DFT results

We ran optB88-vdW//rev-vdW-DF2 on the dissociation of adsorbed IrF into adsorbed Ir and F on Ir(111) with 7.8 preadsorbed O atoms per nm² (in-plane cell area 1.03 nm²) (remark: this method puts whole depositions too far uphill) and found that its ΔE_rxn (species adsorbed separately) is 0.14 eV.
When the band of the symmetric Si-H stretch of SiH2 bonded to Cl and Ge (one mode per cell) at the reacting site after the step SiH2Cl2(g) → SiH2Cl* + Cl* (at two bonded surface atoms (bare Ge and bare Ge)) on otherwise H-passivated (110) surface of Si (in-plane cell area of 1.3 nm²) is calculated with PBEsol (remark: the product may have lower forms), the harmonic normal-mode frequency is 2141 cm^-1.
When the reaction Ru(EtCp)(dmpd)* → Ru(dmpd)* + (EtCp)* on Ru(0001) precovered with 5.0 O per nm² (1.59 nm² cell, dmpd: 2,4-dimethylpentadienyl) is calculated with rev-vdW-DF2 (remark: the saddle is mainly another motion than the bond's breaking), the dTS(Ru-C), breaking bond is 2.23 angstrom, the TS imaginary mode frequency with a frozen slab (absolute value) is 92 cm^-1, the net QTAIM charge on the adsorbate in the transition state is 0.31 e and the zero-point energy correction to the forward activation energy is -0.08 eV.
When an O atom (neighbours Ga at 1.81 Å (which has 4 O), In at 2.06 Å (6 O), In at 2.30 Å (6 O); 2.9 Å from the defect) at an O vacancy (charge 0; the missing O was bonded to 1 In and 2 Ga; nearest metals Ga at 1.6 Å, In at 2.2 Å, Ga at 3.1 Å, Ga at 3.7 Å and In at 3.8 Å) in amorphous indium-gallium oxide (1:1 In:Ga) is calculated with r2SCAN (remark: not checked against measurements; a learned potential made the glass; with the core hole its sign may differ), the initial-state O 1s core-level shift (CLS) from the mean O binding energy in the defect-free film is 0.07 eV and the defect-induced initial-state shift in the O 1s binding energy of the same atom is 0.35 eV.
We ran r2SCAN on an O atom (bonded to 1 In, 1 Ga and 1 Zn at 1.85 to 2.14 Å) in amorphous InGaZnO4 of low density (5.53 g/cm³) (defect-free, quenched sample 3) (remark: such values missed their lab check; a learned potential made the glass) and found that its ¹⁷O quadrupolar coupling constant C_Q is 5.25 MHz and its η (EFG) is 0.18.
When the interstitial-type Frank partial dislocation in SiC (F-43m) (b = 1/3⟨111⟩, ξ = ⟨110⟩, SF plane (111), best core geometry from the search, dipole configuration under periodic boundary conditions, core spacing 15 Å) is calculated with r2SCAN (remark: not checked against measurements), the lower bound of the signed atomic volume change (Voronoi, vs. bulk) at the carbon core is -13.1 % and the upper limit of the per-atom Voronoi volume change with respect to the perfect crystal, C core is 12.3 %.
When three-step thermal ALD of CoSi from successive exposures of Co/Si-terminated CoSi(100) to (η⁵-C5H5)Co(CO)2, SiH4 and H2 (doses: 10 Pa for 2 s then 100 Pa for 10 s then 100 Pa for 10 s, with 5 s purges) is calculated with a mean-field microkinetic model on rev-vdW-DF2 (worse than guessing on published processes) (remark: this model missed its lab check; growth from the precursor alone may be false; the model has no sink for the precursor's carbon, so any that stays limits growth; self-limited growth, off the film's composition), the net Co GPC at 400 °C is 4.2 atoms/nm² and the net Si GPC at 400 °C is 8.4 atoms/nm².
When a Rh_Al center in α-Al2O3 (electrically neutral) is calculated with HSE06, the on-site IFC of Rh (softest axis) is 41.7 eV/Å², the middle eigenvalue of the on-site force-constant matrix of Rh is 44.0 eV/Å² and the on-site IFC of Rh (stiffest axis) is 44.0 eV/Å².
When gaseous ZrCl(NMe2)2⁻ (singlet, anion of: chlorobis(dimethylamido)zirconium) is calculated with ωB97X-D3(BJ), the Hirshfeld charge on Zr is 0.07 e, the Hirshfeld charge on Cl is -0.38 e and the sum of Hirshfeld atomic charges within each NMe2 ligand is -0.36 e.
We ran rev-vdW-DF2 on Al in place of one Co atom 4.1 Å below the Al/Co-terminated CoAl(110) surface and found that its height h of Al above the top atoms of the bare surface is -4.06 angstrom, its shift of Al from its lattice site is 0.08 angstrom, its d_Al–Al (Al atom to closest Al) is 2.55 angstrom, its shortest Al–Co distance is 2.74 angstrom, its q_Bader(Al) is 0.32 e and its maximum host-atom displacement is 0.17 angstrom.
When the nearest metal to an H on metal at an O vacancy holding one H (charge +1) in amorphous In-Ga-Zn oxide (In:Ga:Zn = 4:2:3) is calculated with r2SCAN (remark: such values missed their lab check, which had only other elements; a learned potential made the glass), the mean absolute ¹¹⁵In NQCC (C_Q) for 7 sites occupied by In is 192 MHz, the min. absolute ¹¹⁵In QCC (C_Q, 7 In sites) is 154 MHz, the ¹¹⁵In nuclear quadrupole coupling constant C_Q (absolute value, maximum over 7 indium sites) is 240 MHz, the 1σ scatter of absolute ¹¹⁵In C_Q values over 7 sites occupied by In is 38 MHz, the size of the quadrupole coupling C_Q of ¹¹⁵In (mean over the 4 sites where it's bonded to 4 O and 1 H) is 193 MHz and the size of the quadrupole coupling C_Q of ¹¹⁵In (mean over the 3 sites where it's bonded to 5 O and 1 H) is 192 MHz.
When a regular O atom near the interface of amorphous HfO2 on amorphous InGaZnO4 (2.8 Å into the amorphous InGaZnO4 from interface 2, total charge +1, reaction: O-H → H on another O, sought towards the channel's middle) is calculated with HISS + transition-state theory with a kT/h prefactor (remark: one path at one site in one model; not checked against measurements), the order of magnitude, log10(k/s⁻¹), of the forward rate with zero-point vibrational energy correction at 125 °C is 7.6 and the order of magnitude, log10(k/s⁻¹), of the forward rate with zero-point vibrational energy correction at 400 °C is 10.0.
When a Ga atom (bonded to 4 O at 1.83 to 1.92 Å) in amorphous In-Ga oxide (In:Ga = 2:1) (defect-free, quenched sample 1) is calculated with HSE06 on r2SCAN geometries (remark: such values missed their lab check; a learned potential made the glass), the ⁷¹Ga quadrupolar coupling constant C_Q is 15.9 MHz.
We ran LDA on magnesium-doped HfO2 in the polar Pca2_1 phase, Mg on 3.12% of cation sites with compensating V_O on 1.56% of O sites ((001)-oriented film, ε = 0% (biaxial), one Hf31MgO63 special quasirandom structure, monodomain, x1 along the long cell axis, x3 along P referenced to fluorite) (remark: not checked against measurements) and found that its elastic constant C11 is 410 GPa, its elastic constant C22 is 404 GPa, its elastic constant C33 is 400 GPa, its elastic constant C23 is 138 GPa, its elastic constant C13 is 131 GPa and its elastic constant C12 is 164 GPa.
When Cp adsorbed on Mo/N-terminated β-Mo2N(001) is calculated with rev-vdW-DF2, the sum of net atomic Bader charges over the adsorbate is -0.77 e, the work function change upon adsorption at one adsorbate per 1.08 nm² is -0.36 eV and the maximum harmonic vibrational wavenumber of the adsorbate is 3120 cm^-1.
When an O atom (neighbours Zn at 2.04 Å (which has 4 O), In at 2.21 Å (5 O), In at 2.26 Å (5 O), In at 2.34 Å (6 O); 3.02 Å from the defect) at an O vacancy (charge +1; the missing O was bonded to 2 In and 3 Zn; nearest metals Zn at 1.9 Å, In at 2.2 Å, Zn at 2.4 Å, Zn at 2.6 Å and In at 2.6 Å) in amorphous indium-zinc oxide (1:1 In:Zn) is calculated with r2SCAN (remark: a learned potential made the glass; it may ionize in a larger cell; this form is never the stable one in HSE06), the s-channel spin population in the atom's projector augmented-wave sphere is 0.005 electrons and the p-orbital spin population in the atom's PAW sphere is 0.044 electrons.
We ran r2SCAN on Cu in solid solution in MoP (P-6m2) (chemical potentials bounded by the elemental phases or spontaneous vacancy formation, competing compounds not considered) (remark: not checked against measurements) and found that its activation energy for interstitial diffusion at equilibrium under Mo-rich conditions, referenced to the most stable site is 4.02 eV and its activation energy for interstitial diffusion at equilibrium under P-rich conditions, referenced to the most stable site is 4.29 eV.
When a C_i center in zinc-blende AlP is calculated with r2SCAN with HSE06 band edges (remark: a lower state may be missing), the (0/+1) defect level above the top of the valence band is 0.89 eV, the (0/+1) defect level below the bottom of the conduction band is 1.39 eV, the (-1/0) defect level above the top of the valence band is 1.94 eV and the (-1/0) defect level below the bottom of the conduction band is 0.34 eV.
We ran transition-state theory on rev-vdW-DF2//r2SCAN+rVV10 on the reaction H* + H* → H2(g) (recombinative desorption) at the two atoms of one dimer (Ga-H and As-H) on otherwise clean GaAs(001)-c(4×4)α (the block's central dimer, A_cell = 1.28 nm²) (remark: r2SCAN+rVV10 missed its lab check on barriers; the surface rearranged as it relaxed) and found that its common logarithm of the reaction rate constant over the barrier (s⁻¹) at T = 400 °C is 4.7, its common logarithm of the reaction rate constant over the barrier (s⁻¹) at T = 550 °C is 6.2 and its common logarithm of the reaction rate constant over the barrier (s⁻¹) at T = 700 °C is 7.3.
We ran transition-state theory on ωB97M(2)//PBE0-D3(BJ) on the gas-phase reaction B(OiPr)3 + H2O → B(OH)(OiPr)2 + iPrOH (remark: not checked against measurements; the barrier from the reactants' complex may be much higher) and found that its log10 of the effective first-order rate constant in s⁻¹ for 100 Pa of coreactant at 200 °C is -8.4, its log10 of the effective first-order rate constant in s⁻¹ for 100 Pa of coreactant at 300 °C is -6.5 and its log10 of the effective first-order rate constant in s⁻¹ for 100 Pa of coreactant at 400 °C is -5.2.
When the reaction Ru(tmm)(CO)3 → C7H5O3Ru* + H* (by C-H scission; Ru(tmm)(CO)3 = tricarbonyl(trimethylenemethane)ruthenium) at a full inhibitor layer of aniline (bound by aniline → C6H6N* + ½ H2; 2.0 per nm²), less one molecule per cell, on pristine W(110) (A = 1.48 nm² per cell) is calculated with r2SCAN+rVV10, the transition-state Bader charge of the reacting C atom is -0.60 e and the transition-state Bader charge of the reacting H atom is -0.17 e.
We ran r2SCAN+rVV10//rev-vdW-DF2 on the surface reaction Ti(NH3)F4_ads → TiF4_ads + NH3_ads at the N/Ti-terminated (100) surface of TiN (remark: this method puts whole depositions too far uphill) and found that its ΔE_rxn (species adsorbed separately) is 0.26 eV.
We ran HSE06 (relaxed in HSE06) on the Cl_O defect in a-In-Ga-O (In/Ga = 1/5) (3-fold O site, pre-defect distances 1.87/1.89 Å to Ga and 2.13 Å to In) (remark: a learned potential made the glass; not checked against measurements; one site in one model; includes a lasting rearrangement of the glass) and found that its reaction energy ΔE for V_O (charge 0) + ½Cl2 → filled site (charge +1) with EF at the conduction band minimum (negative if favourable) is -1.72 eV.
When the reaction in water in which HF and H3O⁺ jointly split the Sn–N bond of a Sn(OH)3-NHSn(OH)3 cluster mimicking an oxidized tin nitride surface (reactants plus 3 explicit H2O, preformed etchant complex conc. 1 M, incoming group attaches to the metal first) is calculated with LC-ωPBE-D3(BJ)/SMD//B3LYP-D4 (remark: this method missed its lab check; the metal has fewer neighbors than in many solids, so may react far more easily than its film; the metal may hold too few waters; ωB97M-V's barriers on metals are below measured ones; forms with a further bridge, which can be much lower, were left out), the ΔG‡ at 25 °C (maximum rise in G from the reactants or any prior minimum) is 83.2 kJ mol⁻¹ and the log₁₀(k_TST/s⁻¹) per bond (25 °C, [preassociated etchant] = 1 M) is -1.8.
We ran rev-vdW-DF2//r2SCAN+rVV10 on the reaction Ru(EtCp)2 → Ru(EtCp)* + EtCp* (Ru(EtCp)2 = bis(ethylcyclopentadienyl)ruthenium) at a full inhibitor layer of hexanethiol (bound by HexSH → C6H13S* + ½ H2; 6.1 per nm²) on bare Cu(111) (1.48 nm² cell) (remark: not checked against measurements; from a constrained structure, not a true saddle; the inhibitors move aside, over an unknown barrier) and found that its saddle-point energy relative to the isolated reactants is 11.61 eV, its barrier height measured from the adsorbed state is 11.98 eV and its ΔETS = ETS(with inhibitor) − ETS(without inhibitor), best site on each surface is 11.50 eV.
When gaseous SnH2(tBu) (name: (tert-butyl)dihydridotin) is calculated with ωB97M-V without VV10//ωB97X-D3(BJ), the μ is 1.06 D.
We ran transition-state theory on optB88-vdW//r2SCAN+rVV10 on the reaction O-H* + MoOCl4 → O-MoOCl3* + HCl at a full inhibitor layer of acetic acid (bound by AcOH + OH* → C2H3O2* + H2O; 3.4 per nm²), less one molecule per cell, on amorphous SiO2 with 4.1 OH/nm² (A = 1.45 nm², P = 10 Pa) (remark: not checked against measurements; one patch of a glass that a learned potential made; the slab has a lower form; with estimated vibrations) and found that its lg(r_net / s⁻¹) per site, competing pathways excluded, T = 250 °C is -0.7, its lg(r_net / s⁻¹) per site, competing pathways excluded, T = 400 °C is -0.7 and its lg(r_net / s⁻¹) per site, competing pathways excluded, T = 550 °C is -0.6.
When the (V_O + V_O) complex in sinoite (Si2N2O) (charge +1, spin 1/2, about Cs symmetry, nucleus: Si with 3 N at 1.69 to 1.70 Å, with the most spin, mean of 2 alike) is calculated with DD-PBE0 on HSE06 geometries (remark: this charge is never the stable one), the Voronoi spin population of the atom is 0.304 electrons.
When interstitial Si in zinc-blende CdS (F-43m) (with the pure elements as reservoirs) is calculated with HSE06 (remark: a lower state may be missing; the guest may have taken a host atom's site; not checked against measurements), the E_form (EF at midgap) is 2.15 eV, the favoured charge state with the Fermi energy at the middle of the band gap is 4 e, the energy of formation for net charge +4 with the electron chemical potential at the VBM is -2.07 eV and the energy of formation for net charge +2 with the electron chemical potential at the VBM is 0.07 eV.
We ran ωB97X-D3(BJ) on the gas-phase proton-transfer reaction TiBr4 + H2O2 → Ti(OOH)Br3 + HBr and found that its bond length r(Ti–Br) (reactant 1, reacting bond) is 2.30 angstrom, its Mayer bond order (MBO) of the reactive Ti–Br bond in the first reactant is 1.24, its Hirshfeld stockholder charge of the first reactant's titanium atom is 0.30 e, its bond distance d(H–O) (reactant 2, reacting bond) is 0.97 angstrom and its Mayer bond order of the reacting H-O bond in the second reactant is 0.98.
When a P_Sr center in cubic SrTiO3 (Pm-3m) (best-case growth conditions for incorporation, μ_P = -0.18 eV and μ_Sr = -3.49 eV with the elemental standard states as zero) is calculated with r2SCAN with HSE06 band edges (remark: not checked against measurements), the energy of formation for net charge +3 with the electron chemical potential at the VBM is -5.86 eV, the energy of formation for net charge +1 with the electron chemical potential at the VBM is -0.90 eV and the E_form (EF at midgap) is -0.87 eV.
When a short-circuited SrVO3(001)/ZrO2(001)/SrVO3(001) capacitor with a polar Pca2_1 film and VO2-terminated electrodes (8 cation planes thick, cubic perovskite SrVO3 strained to fit the film, abrupt single-domain model, polarization counted from cubic fluorite) is calculated with r2SCAN+rVV10 (remark: this method missed its lab check; the electrode is strained by up to 6.3%; an electrode reconstructed; sensitive to spin; includes any change in the interface's bonding), the switching-induced shift of the electron injection barrier (P away from minus toward the electrode) is -1.08 eV, the thick-film-scaled ΔΦB for electrons (P away from electrode − P toward electrode) is -0.82 eV and the effective interfacial screening length is -0.067 angstrom.